DFT results

r2SCAN predicts that Mg14InGa (P4/mmm) has a plasma energy of 7.18 eV, a v_F,rms of 10.6 ×10⁵ m/s, a ρλ of 10.5 ×10⁻¹⁶ Ω m², a min. plasma freq. of 7.13 eV, an ω_p,max of 7.29 eV and a product of bulk resistivity and mean free path (ρ_0λ) along the optimal axis of 10.2 ×10⁻¹⁶ Ω m².
r2SCAN + spin-orbit coupling gives AlInP2Se8 (P222) a spin-splitting energy ΔE (VB) of 0.00 meV, a VB spin-splitting coefficient α of 0.05 eV Å and a conduction band spin-splitting energy of 4 meV.
r2SCAN+rVV10 shifted to the HSE06 gap predicts that 2H-molybdenum(IV) selenide has a calculated absorption edge offset above E_g of 0.43 eV, an absorption threshold for vertical transitions at α = 10 μm⁻¹ of 1.97 eV, an optical absorption coefficient for vertical transitions at a wavelength of 589 nm of 14 per μm and an ideal PCE at 0.5 μm absorber thickness (direct transitions only) of 18.8 %.
r2SCAN predicts that Zn5Cu4Fe (P4/mmm) has a plasma energy of 7.39 eV, a v_F,rms of 9.35 ×10⁵ m/s, a ρλ of 9.30 ×10⁻¹⁶ Ω m², a min. plasma freq. of 7.39 eV, an ω_p,max of 7.40 eV and a product of bulk resistivity and mean free path (ρ_0λ) along the optimal axis of 8.87 ×10⁻¹⁶ Ω m².
r2SCAN gives ScRuPdZn (Pmmm) an elastic stiffness constant C44 of 74.0 GPa, an elastic stiffness constant C55 of 88.7 GPa and an elastic stiffness constant C66 of 71.0 GPa.
r2SCAN+rVV10 gives CsLiGd2S4 (Cmcm) a conduction-band density-of-states effective mass of 0.83 m0, a N_c at 300 K of 1.9e+19 cm^-3, a CB1–CB2 separation within the CBM spin channel of 0.00 eV, a hole effective mass of 1.7 m0, a valence band DOS mass of 3.1 m0 and an effective density of states for holes at T = 300 K of 1.4e+20 cm^-3.
r2SCAN predicts that GaInSc4C2 (P-6m2) has a Re(ε) at 633 nm of -0.46 and an imaginary part of the relative permittivity at 633 nm of 13.
r2SCAN+U gives NpInCsF6 (P312) a mean net atomic charge of Cs from Bader analysis of 0.94 e, a mean net atomic charge of In from Bader analysis of 0.95 e, a mean net atomic charge of Np from Bader analysis of 2.77 e and a mean net atomic charge of F from Bader analysis of -0.78 e.
r2SCAN predicts that AuLaSr2 (P4mm) has a net magnetization of 0.00 Bohr magnetons per atom.
r2SCAN predicts that Pt4B (Ccce) has an interband ε_2 at 3 eV of 9.8 and an interband ε_2 at 5 eV of 7.7.
r2SCAN predicts that SrAg2GeSe2S2 (C2) has an elastic stiffness constant C46 of -0.7 GPa.
r2SCAN+rVV10 gives RuKBr5 (P-1) an average volume per atom of 28.8 Å3/atom.